amorphous multicomponent oxide with In, Ga and Zn cations in a mole ratio of 3:1:1, In atom (bonded to 5 O and 1 H; to 6 O without the defect; 1.85 Å from the defect) at an O vacancy with one H 2.9 Å away (charge -1; as H on metal; the missing O was bonded to 2 In, 1 Ga and 1 Zn; the metals nearest to the vacant site are In at 1.4 Å, Ga at 1.7 Å, In at 2.5 Å, Zn at 2.5 Å and In at 3.6 Å) / HSE06 on r²SCAN geometries (remark: such values missed their lab check, which had only other elements; a learned potential made the glass; metals trap two of the electrons, and in HSE06 such forms are almost never as stable as charge +1) / C_Q (e²qQ/h) of ¹¹⁵In 196 MHz
amorphous In-Zn mixed oxide with a molar In-to-Zn ratio of 2:1, In atom (bonded to 5 O; 2.69 Å from the defect) at interstitial H (charge -1; as a hydroxyl; nearest metals In at 2.4 Å, In at 2.7 Å, In at 2.7 Å, In at 3.3 Å and In at 3.4 Å) / DFT (r2SCAN) (remark: such values missed their lab check, which had only other elements; a learned potential made the glass; it may ionize in a larger cell; metals trap two of the electrons, and in HSE06 such forms are almost never as stable as charge +1) / C_Q (e²qQ/h) of ¹¹⁵In 167 MHz / asymmetry parameter of the nuclear quadrupole interaction 0.52
amorphous In-Ga oxide (In:Ga = 3:1), In atom (bonded to 5 O; to 6 O without the defect; 2.60 Å from the defect) at an O vacancy holding one H (charge +1; as H on metal; the missing O was bonded to 3 In; nearest metals In at 2.2 Å, In at 2.5 Å, In at 2.6 Å, In at 2.8 Å and Ga at 3.0 Å) / DFT (r2SCAN) (remark: such values missed their lab check, which had only other elements; a learned potential made the glass) / C_Q (e²qQ/h) of ¹¹⁵In 261 MHz / asymmetry parameter of the nuclear quadrupole interaction 0.61
amorphous multicomponent oxide with In, Ga and Zn cations in a mole ratio of 4:1:1, In atom (bonded to 5 O at 2.07 to 2.33 Å), pristine, quenched model 7 / HSE06 on r²SCAN geometries (remark: such values missed their lab check, which had only other elements; a learned potential made the glass) / C_Q (e²qQ/h) of ¹¹⁵In 84 MHz
amorphous In-Ga mixed oxide with a molar In-to-Ga ratio of 2:1, In atom (bonded to 6 O at 2.06 to 2.30 Å), pristine, quenched model 3 / DFT (r2SCAN) (remark: such values missed their lab check, which had only other elements; a learned potential made the glass) / C_Q (e²qQ/h) of ¹¹⁵In -94 MHz / asymmetry parameter of the nuclear quadrupole interaction 0.51
amorphous In-Zn mixed oxide with a molar In-to-Zn ratio of 1:2, In atom (bonded to 6 O; 2.99 Å from the defect) at interstitial H (charge +1; as a hydroxyl; nearest metals Zn at 2.3 Å, In at 2.7 Å, Zn at 2.8 Å, In at 2.9 Å and Zn at 3.0 Å) / LAK on r²SCAN geometries (remark: such values missed their lab check, which had only other elements; a learned potential made the glass; includes a lasting rearrangement of the glass) / C_Q (e²qQ/h) of ¹¹⁵In -286 MHz
amorphous multicomponent oxide with In, Ga and Zn cations in a mole ratio of 3:2:1, In atom (with a share of the trapped electrons; neighbours O at 2.21, 2.26, 2.34 and 2.54 Å; nearest metal Ga at 3.19 Å; 1.75 Å from the defect) at an O vacancy (charge 0; the missing O was bonded to 1 In, 1 Ga and 1 Zn; nearest metals In at 1.8 Å, Ga at 2.5 Å, Zn at 2.6 Å, Zn at 2.7 Å and In at 3.3 Å) / LAK on r²SCAN geometries (remark: such values missed their lab check, which had only other elements; a learned potential made the glass; it may ionize in a larger cell) / C_Q (e²qQ/h) of ¹¹⁵In -242 MHz / asymmetry parameter of the nuclear quadrupole interaction 0.44
amorphous In-Ga-Zn oxide (In:Ga:Zn = 3:1:2), In atom (bonded to 6 O; 3.20 Å from the defect) at an O vacancy holding one H (charge -1; as H on metal; the missing O was bonded to 1 In, 1 Ga and 2 Zn; nearest metals Ga at 2.0 Å, Zn at 2.1 Å, Zn at 2.1 Å, In at 2.5 Å and Ga at 3.3 Å) / HSE06 on r²SCAN geometries (remark: such values missed their lab check, which had only other elements; a learned potential made the glass; it may ionize in a larger cell; metals trap two of the electrons, and in HSE06 such forms are almost never as stable as charge +1) / C_Q (e²qQ/h) of ¹¹⁵In 302 MHz
amorphous In-Zn mixed oxide with a molar In-to-Zn ratio of 5:1, In atom (bonded to 6 O; 3.97 Å from the defect) at interstitial H (charge +1; as a hydroxyl; nearest metals Zn at 2.5 Å, In at 2.6 Å, In at 2.6 Å, In at 3.0 Å and Zn at 3.2 Å) / DFT (r2SCAN) (remark: such values missed their lab check, which had only other elements; a learned potential made the glass) / C_Q (e²qQ/h) of ¹¹⁵In 142 MHz / asymmetry parameter of the nuclear quadrupole interaction 0.26
amorphous multicomponent oxide with In, Ga and Zn cations in a mole ratio of 10:1:1, In atom (bonded to 6 O; 3.51 Å from the defect) at an O vacancy holding two H (charge 0; as two H on metals; the missing O was bonded to 2 Ga and 1 Zn; nearest metals Ga at 1.6 Å, Ga at 2.1 Å, Zn at 2.1 Å, Ga at 3.2 Å and In at 3.5 Å) / HSE06 on r²SCAN geometries (remark: such values missed their lab check, which had only other elements; a learned potential made the glass; includes a lasting rearrangement of the glass) / C_Q (e²qQ/h) of ¹¹⁵In 222 MHz